When Ti at a substitutional site in Ge (charge-neutral) is calculated with DFT-PBEsol (remark: from a small supercell, whose images affect the defect strongly), the distance from Ti to Ge (the 4 nearest Ge) is 2.51 Å.